Simulation summary

When atomic O adsorbed on Ir(111) precovered with 1.9 (MeCp) per nm² (lateral cell area: 1.61 nm²) is calculated with optB88-vdW//rev-vdW-DF2 (remark: the same calculation in rev-vdW-DF2 missed its lab check on clean surfaces; the clean surface's cell may differ in width), the ΔE_ads relative to the clean surface (positive = weaker adsorption) is -0.04 eV.